Relaxed structures from a DFT study of an O vacancy near the interface of HfO2 on GaN(0001)

They can include metastable forms and reference structures, such as a clean host or a free molecule. Learned potentials proposed many of the starting structures, and made any amorphous part.

A periodic cell (Ga150H8Hf72N150O145, charge -2), relaxed in HSE06:
525
Lattice="11.037 11.47 0 -11.92 11.47 0 0.3635 -0.1144 23.3649" pbc="T T T"
N -2.526 2.602 0.103
N 2.572 3.981 0.11
N -6.587 6.399 0.13
N 4.887 6.398 0.129
N 1.835 7.025 0.139
N -1.223 7.87 0.082
N -10.477 10.263 0.119
N 0.989 10.259 0.114
N -5.195 11.89 0.079
N 6.283 11.898 0.084
N -2.982 14.075 0.059
N -6.129 14.855 0.054
N 5.328 14.876 0.103
N 2.131 15.46 0.14
N -0.968 16.203 0.146
N -1.662 19.345 0.105
N 0.573 1.591 0.2
N -0.497 4.718 0.163
N -4.47 8.635 0.21
N 6.999 8.644 0.21
N -7.305 9.353 0.226
N 4.164 9.353 0.216
N 0.138 13.078 0.162
N 1.417 18.517 0.168
N -3.468 5.637 0.28
N -2.141 10.93 0.312
N 9.331 10.933 0.333
N 3.215 12.464 0.319
N -3.917 17.121 0.268
N -8.243 12.455 0.378
Ga 4.378 4.573 0.709
Ga 0.551 8.431 0.695
Ga -2.651 9.079 0.713
Ga 3.927 16.06 0.742
Ga 0.126 19.905 0.71
Ga -3.096 20.552 0.72
Ga -0.741 2.91 0.84
Ga 1.264 5.26 0.801
Ga -1.643 6.109 0.824
Ga -5.633 10.078 0.845
Ga 5.84 10.085 0.847
Ga -8.673 10.602 0.773
Ga 2.793 10.608 0.753
Ga -3.432 12.32 0.776
Ga 8.045 12.318 0.804
Ga -1.205 14.391 0.789
Ga -4.36 15.265 0.763
Ga 7.1 15.264 0.794
Ga 0.81 16.752 0.791
Ga -2.094 17.585 0.83
Ga -7.911 7.624 0.912
Ga 3.547 7.613 0.894
Ga -6.517 13.102 0.862
Ga 4.944 13.115 0.851
Ga -9.668 13.675 0.899
Ga 1.803 13.688 0.899
Ga -5.29 18.338 0.947
Ga -4.844 6.862 0.955
Ga -11.812 11.387 0.994
Ga -0.334 11.405 0.972
N 4.445 4.576 2.71
N 0.511 8.395 2.702
N -2.594 9.136 2.718
N 2.729 10.679 2.749
N -3.45 12.232 2.742
N -4.345 15.289 2.738
N 3.998 16.053 2.734
N 0.074 19.868 2.709
N -3.04 20.611 2.72
N -0.805 3.002 2.803
N -3.91 3.816 2.767
N 1.355 5.319 2.764
N -1.705 6.102 2.782
N 6.661 6.862 2.846
N -7.895 7.624 2.835
N 3.572 7.626 2.818
N -5.648 9.977 2.799
N 5.823 9.983 2.798
N -8.746 10.669 2.763
N 8.022 12.237 2.764
N -6.536 13.015 2.795
N 4.929 13.017 2.79
N -9.652 13.73 2.834
N 1.828 13.731 2.828
N -1.243 14.473 2.771
N 0.91 16.793 2.757
N -2.147 17.577 2.778
N -4.814 6.856 2.857
N -0.375 11.422 2.87
N -0.818 22.886 2.888
Ga -2.583 2.54 3.425
Ga 2.697 4.061 3.4
Ga -0.397 4.803 3.415
Ga -3.462 5.588 3.443
Ga 4.886 6.337 3.422
Ga 1.791 7.107 3.398
Ga -1.256 7.895 3.382
Ga -4.345 8.666 3.416
Ga 7.131 8.671 3.41
Ga -7.418 9.421 3.413
Ga 4.052 9.426 3.4
Ga -10.494 10.141 3.429
Ga 0.979 10.145 3.415
Ga -2.168 10.914 3.404
Ga 9.308 10.913 3.417
Ga -5.205 11.745 3.424
Ga 6.26 11.753 3.432
Ga -8.307 12.451 3.405
Ga 3.164 12.459 3.417
Ga -3.017 14.008 3.395
Ga -6.119 14.807 3.388
Ga 5.344 14.81 3.407
Ga 2.248 15.536 3.409
Ga -0.838 16.272 3.405
Ga -3.903 17.06 3.421
Ga 4.446 17.805 3.449
Ga 1.355 18.576 3.405
Ga -1.695 19.371 3.377
Ga 0.505 1.747 3.47
Ga 0.063 13.224 3.458
N -6.115 14.779 5.341
N -1.706 19.361 5.338
N 0.494 1.76 5.406
N 2.704 4.062 5.357
N -0.392 4.814 5.377
N -3.474 5.588 5.394
N 4.907 6.353 5.365
N 1.807 7.108 5.36
N -1.267 7.881 5.354
N -4.349 8.641 5.372
N 7.13 8.651 5.363
N -7.429 9.404 5.363
N 4.041 9.408 5.356
N 0.951 10.156 5.37
N -2.154 10.922 5.358
N 9.322 10.927 5.367
N -5.217 11.707 5.364
N 6.251 11.718 5.374
N -8.317 12.457 5.355
N 3.155 12.467 5.37
N 0.062 13.227 5.396
N -3.026 13.993 5.354
N 8.447 14.001 5.386
N 5.347 14.785 5.363
N 2.257 15.533 5.362
N -0.833 16.286 5.363
N -3.914 17.062 5.365
N 4.467 17.812 5.388
N 1.372 18.58 5.363
N 0.513 21.629 5.377
Ga 2.276 2.264 5.981
Ga -0.826 3.039 6.039
Ga 4.475 4.57 5.983
Ga 1.373 5.326 6.006
Ga -1.705 6.1 6.016
Ga -4.811 6.865 6.03
Ga 6.678 6.869 6
Ga 3.578 7.627 5.988
Ga 0.489 8.38 6.014
Ga -2.591 9.147 6.024
Ga 8.894 9.147 6.024
Ga -5.67 9.918 6.005
Ga 5.805 9.923 5.994
Ga -8.756 10.669 6.001
Ga 2.716 10.679 5.995
Ga -0.386 11.436 5.995
Ga 11.095 11.431 6.002
Ga -3.457 12.206 6.008
Ga 8.017 12.207 6.017
Ga -6.547 12.979 5.967
Ga 4.923 12.992 5.994
Ga 1.83 13.754 6.015
Ga -1.265 14.506 6.016
Ga -4.343 15.275 5.988
Ga 7.112 15.272 6.022
Ga 4.009 16.041 6.033
Ga 0.932 16.798 6.021
Ga -2.144 17.581 5.994
Ga 3.144 19.094 6.009
Ga 0.05 19.849 6.016
N 2.277 2.263 7.922
N 4.485 4.567 7.921
N 3.572 7.619 7.947
N -5.674 9.909 7.948
N 5.797 9.912 7.937
N -8.763 10.668 7.943
N 2.707 10.675 7.94
N -0.389 11.442 7.947
N 11.095 11.446 7.949
N -6.538 12.96 7.904
N 4.931 12.977 7.934
N -4.336 15.269 7.935
N -2.16 17.586 7.936
N -0.82 3.04 8.008
N 1.374 5.32 7.971
N -1.711 6.09 7.976
N -4.819 6.862 7.989
N 6.671 6.872 7.956
N 0.479 8.373 7.972
N -2.592 9.148 7.981
N 8.892 9.153 7.977
N -3.456 12.185 7.956
N 8.021 12.189 7.964
N 1.83 13.758 7.965
N -1.262 14.494 7.966
N 7.108 15.26 7.975
N 3.998 16.038 7.975
N 0.921 16.801 7.967
N 3.155 19.092 7.953
N 0.036 19.852 7.957
Ga 2.73 4.038 8.541
Ga -8.304 12.459 8.534
Ga 3.163 12.472 8.549
Ga -6.111 14.742 8.523
Ga 0.529 1.74 8.595
Ga -0.392 4.836 8.643
Ga -3.49 5.586 8.597
Ga 4.905 6.349 8.58
Ga 1.815 7.108 8.594
Ga -1.294 7.869 8.642
Ga -4.362 8.653 8.641
Ga 7.125 8.66 8.621
Ga -7.433 9.399 8.605
Ga 4.04 9.404 8.576
Ga 0.933 10.175 8.563
Ga -2.132 10.923 8.641
Ga 9.354 10.923 8.638
Ga -5.228 11.681 8.585
Ga 6.242 11.688 8.578
Ga 0.075 13.219 8.593
Ga -3.03 13.969 8.573
Ga 8.432 13.97 8.589
Ga 5.312 14.766 8.611
Ga -0.854 16.309 8.608
Ga -3.909 17.067 8.583
Ga 1.383 18.589 8.606
Ga 0.497 21.634 8.578
Ga 2.237 15.553 8.683
Ga 4.44 17.805 8.652
Ga -1.717 19.342 8.654
N -6.105 14.722 10.442
N 2.773 4.024 10.475
N -3.507 5.572 10.54
N 4.876 6.347 10.541
N 4.028 9.397 10.523
N 0.927 10.174 10.501
N -5.214 11.669 10.527
N 6.253 11.666 10.516
N -8.281 12.469 10.453
N 3.188 12.454 10.473
N -3.05 13.928 10.537
N 5.286 14.768 10.541
N -0.958 16.282 10.528
N -3.949 17.063 10.527
N 1.402 18.64 10.513
N 0.492 21.656 10.505
N 0.565 1.756 10.561
N 1.794 7.094 10.574
N -1.3 7.856 10.598
N -4.364 8.665 10.59
N 7.113 8.675 10.569
N -7.421 9.433 10.553
N -2.106 10.921 10.609
N 9.381 10.931 10.597
N 0.092 13.21 10.569
N 8.433 13.944 10.552
N 2.194 15.551 10.63
N 4.422 17.806 10.617
N -1.727 19.342 10.613
N -0.378 4.841 10.653
Ga -1.276 14.497 11.046
Ga -4.367 15.254 11.035
Ga 2.371 2.254 11.122
Ga -0.814 3.008 11.071
Ga 4.538 4.522 11.116
Ga 1.471 5.254 11.127
Ga -4.83 6.877 11.145
Ga 6.67 6.886 11.114
Ga 0.46 8.416 11.098
Ga -8.773 10.702 11.084
Ga 2.703 10.688 11.074
Ga -6.525 12.959 11.14
Ga 4.951 12.97 11.142
Ga 1.898 13.732 11.119
Ga 7.062 15.24 11.056
Ga 3.563 7.639 11.161
Ga 5.767 9.931 11.243
Ga -3.481 12.138 11.177
Ga 7.997 12.124 11.159
Ga 3.123 19.136 11.202
Ga 0.064 19.87 11.153
Ga -1.793 6.098 11.304
Ga -2.606 9.143 11.336
Ga 8.888 9.147 11.325
Ga -5.694 9.945 11.283
Ga -0.346 11.437 11.256
Ga 11.148 11.431 11.257
Ga -2.199 17.573 11.329
Ga 3.909 16.06 11.408
Ga 0.757 16.894 11.436
O -0.841 2.748 12.914
O 2.092 5.226 12.933
H -2.593 9.232 12.892
H 8.837 9.24 12.881
O 2.601 10.795 12.897
O -8.942 11.014 12.872
O 5.046 12.658 12.945
O -6.562 12.779 12.936
O -1.352 14.237 12.924
O 7.195 15.14 12.912
O -4.383 15.164 12.897
O -7.065 15.718 12.938
O 2.519 2.381 13.015
O -5.025 6.877 12.992
O 6.435 6.873 12.957
O 3.396 7.811 13.045
O 0.612 8.546 12.979
O 2.089 13.459 13
O 0.325 20.063 12.998
O -2.222 6.216 13.086
O -7.992 7.966 13.087
O 5.63 9.884 13.101
O -5.711 9.959 13.147
O -11.551 11.526 13.123
O -0.042 11.523 13.132
O 7.899 12.032 13.084
O -3.583 12.1 13.107
O 4.565 15.593 13.14
O 2.446 16.818 13.135
O -2.7 17.669 13.119
Hf 1.22 18.312 13.765
Hf 1.569 6.986 13.877
Hf 0.259 13.498 13.94
Hf -3.109 13.945 13.94
Hf 8.42 13.881 13.888
Hf 0.738 1.88 13.988
Hf 3.532 12.252 14.036
Hf -4.918 5.104 14.06
Hf 5.157 8 14.13
Hf -5.373 16.583 14.088
Hf -6.29 8.082 14.209
Hf -7.97 12.277 14.159
Hf 3.412 4.32 14.33
Hf -10.174 10.087 14.334
Hf 1.151 10.126 14.263
O 4.77 6.028 14.618
Hf 6.897 11.029 14.608
O -0.002 5.934 14.685
Hf -4.497 11.077 14.655
O -0.423 17.401 14.721
Hf 3.242 15.921 14.76
O 4.477 17.64 14.773
O 6.819 8.962 14.938
O 1.151 15.05 14.854
O -2.438 4.048 15.039
Hf -2.001 6.166 15.022
O -4.582 8.988 15.031
Hf -2.396 17.583 15.027
O -3.093 15.613 15.084
O 1.504 3.383 15.217
O -8.321 10.444 15.17
O -9.971 12.278 15.17
O -1.013 1.799 15.345
O 2.805 10.708 15.318
O 2.459 5.868 15.413
O 1.488 8.246 15.44
O -7.903 14.006 15.447
O 5.136 11.743 15.505
O -6.294 11.876 15.533
O 0.829 12.447 15.535
O -4.133 13.177 15.55
O 7.281 13.152 15.493
O 3.477 13.743 15.521
O 2.023 17.462 15.519
O 1.017 19.729 15.499
O -3.961 6.133 15.626
O -4.434 17.851 15.629
O 5.342 15.512 15.73
O -0.585 21.634 15.746
O -0.175 10.051 15.765
O -5.867 15.578 15.77
O 8.532 10.657 15.867
O -2.833 10.753 15.864
O 4.224 8.431 16
O -1.753 7.903 16.217
O -7.152 8.437 16.171
Hf 0.721 4.914 16.341
Hf 0.362 16.308 16.273
O -2.208 19.32 16.3
Hf 7.791 8.725 16.634
Hf 10.243 11.608 16.641
Hf -3.505 8.974 16.683
Hf -0.825 11.737 16.68
Hf 5.524 13.629 16.672
Hf -5.877 13.708 16.698
Hf 4.143 10.365 16.832
Hf -2.133 3.122 16.88
O -1.485 5.264 16.864
Hf -7.205 10.438 16.854
Hf -2.519 14.532 16.913
O -1.734 16.493 16.872
Hf 2.985 7.122 16.97
Hf -9.388 13.644 17.004
Hf 2.548 18.684 17.026
O 6.226 10.092 17.114
Hf 2.01 13.571 17.083
O 2.224 15.662 17.082
Hf -0.401 20.052 17.115
Hf 0.023 8.544 17.154
O -5.172 10.203 17.153
O 4.642 5.848 17.287
O -0.185 14.606 17.252
O 2.419 4.302 17.391
Hf -4.842 5.487 17.422
Hf -5.236 16.925 17.391
O 4.187 17.362 17.37
O 0.826 1.225 17.516
O 0.814 6.598 17.457
O 7.042 14.944 17.471
O 0.261 17.96 17.531
O -4.378 14.899 17.597
O -0.136 3.631 17.664
O -8.375 11.972 17.713
O 2.104 8.905 17.838
O 3.148 11.931 17.781
O -4.488 7.506 17.875
O 6.789 7.502 17.945
O 1.572 20.348 17.926
O 0.619 12.374 18.031
O -1.989 12.872 18.004
O 9.348 12.901 18.002
O -7.485 14.291 18.106
O -1.272 21.687 18.141
O -0.81 10.146 18.168
O 3.953 14.193 18.194
O -5.839 12.362 18.337
O 5.743 12.359 18.33
O 8.218 9.494 18.645
O -3.257 9.584 18.703
O -3.449 17.385 18.658
Hf 3.842 4.731 18.782
O -7.038 9.828 18.841
O 4.44 9.84 18.837
Hf 3.34 16.129 18.791
Hf -1.487 17.267 18.774
Hf -1.152 5.536 18.877
O -3.107 5.728 18.864
O 3.091 6.717 19.054
O -1.05 7.565 19.108
Hf 6.418 10.521 19.109
O 2.56 18.119 19.119
O -1.317 19.244 19.136
Hf 0.046 2.225 19.18
Hf -5.083 10.561 19.183
Hf -0.333 13.745 19.21
O 5.374 16.24 19.248
O -6.028 16.332 19.235
O 2.132 2.671 19.35
O 1.583 14.666 19.348
O -1.685 15.314 19.433
Hf 3.964 12.519 19.63
Hf -7.59 12.621 19.604
O -1.437 3.654 19.683
Hf -3.553 7.579 19.703
Hf 2.882 8.895 19.704
Hf -8.622 8.952 19.744
Hf -4.057 19.05 19.733
Hf 9.685 10.411 19.911
Hf -1.784 10.491 19.919
O -0.065 0.531 20.296
O -5.005 8.903 20.441
O -9.13 10.744 20.355
O -3.554 11.648 20.412
O 7.976 11.587 20.397
O -0.565 12.072 20.408
O 6.437 8.913 20.453
O 2.438 10.656 20.462
O -6.19 11.534 20.744
O 5.353 11.469 20.73
O 5.137 13.906 20.748
O -6.335 13.97 20.675
O 1.377 5.1 20.761
O 1.371 7.859 20.828
O 3.925 4.691 20.94
O 0.967 19.431 20.917
O -2.399 8.743 20.976
O 3.418 16.16 20.967
O -1.913 17.422 20.973
O -2.864 20.167 20.979
O -1.406 5.862 21.088
O 4.012 7.899 21.129
O -7.437 7.966 21.117
O 2.423 13.001 21.141
Hf 5.713 15.827 21.149
Hf -5.749 15.863 21.134
O 0.805 16.702 21.089
O -4.6 6.437 21.171
O -0.253 9.838 21.166
O -3.928 14.914 21.205
O -5.039 17.918 21.19
O 0.203 2.823 21.3
Hf -0.623 7.805 21.264
O -0.296 14.344 21.274
O 7.493 14.851 21.293
Hf -1.029 19.302 21.305
O -0.764 21.335 21.278
Hf 2.14 3.323 21.422
Hf 2.651 6.418 21.434
O -8.94 12.945 21.369
Hf -4.804 12.801 21.488
Hf 6.716 12.754 21.475
Hf 1.658 14.882 21.466
Hf 2.243 17.935 21.454
Hf -10.478 11.422 21.62
Hf 1.014 11.401 21.594
Hf -1.901 15.466 21.577
Hf -1.478 3.893 21.701
Hf -5.676 8.011 22.065
Hf 5.773 8.029 22.082
H -3.66 17.243 22.644
H -3.214 5.749 22.653
H -1.684 10.829 22.667
H 9.796 10.825 22.689
H -7.945 12.445 22.725
H 3.542 12.457 22.67
